Simulation summary

We ran RPBE-D3//r²SCAN+rVV10 on AlMe3 adsorbed on amorphous SiO2 with 4.1 F per nm² (0.69 intact molecules per nm²) (remark: not checked against measurements; one small patch, and a learned potential made the glass; the surface is metastable, as it has a lower form; at best metastable, as a reacted form is lower in r2SCAN+rVV10) and found that its adsorption energy referenced to ½ (AlMe3)2 is -0.02 eV.